[RPA@r2SCAN] tetragonal RhPtAl2 [P4/mmm, #123]: formation energy = -1.04 eV/atom
[r2SCAN+D3(BJ)] AlInTe3 [R3m]: formation energy = -0.42 eV/atom
[r2SCAN] Hf3TiO8 [P-4m2]: formation energy = -3.69 eV/atom
[RPA@PBEsol] rhombohedral Fe2Co3 [R-3m, #166] (remark: doubtful: it includes the strain energy of another functional's geometry): formation energy = -0.09 eV/atom
[r2SCAN] monoclinic Na5InF8 [C2/m, #12]: formation energy = -2.94 eV/atom
[HSE06] rhombohedral Pd3Sb2Sn3 [R-3m, #166]: formation energy = -0.16 eV/atom
[MACE-MPA-0 (machine-learned potential)] monoclinic CdBi2O6 [C2/m, #12]: formation energy = -0.96 eV/atom
[rSCAN] tetragonal ordered AlAs0.75Sb0.25 [P-4m2, #115]: formation energy = -0.53 eV/atom
[vdW-DF-C09] trigonal HfSn4Se10 [P-3m1, #164] (remark: doubtful: it includes the strain energy of another functional's geometry): formation energy = -0.59 eV/atom
[vdW-DF2] tetragonal Ni9ZnSb2 [P4/mmm, #123]: formation energy = 0.05 eV/atom
[SOGGA] monoclinic In3PAsSb [Pm, #6] (remark: doubtful: it includes the strain energy of another functional's geometry): formation energy = -0.08 eV/atom
[PET-OMat-S (machine-learned potential)] TiTa4Hf5 [P4/mmm]: formation energy = 0.16 eV/atom